First-principles data

solid Ga2(tBu)4(CH5N2)2 (CH5N2 has SMILES C[N-]N) (molecular crystal, P21/c, Z = 2 per primitive cell, hypothetical packing taken from the Al analogue, ordered model of a disordered structure) was studied in rev-vdW-DF2, where its mean bond length ⟨d(Ga–N)⟩ equals 2.031 angstrom, its mean bond length ⟨d(Ga–C)⟩ equals 2.030 angstrom, its shortest intermolecular H···H distance equals 2.27 angstrom, its shortest intermolecular carbon–hydrogen contact distance equals 2.85 angstrom and its shortest intermolecular C···C distance equals 3.47 angstrom.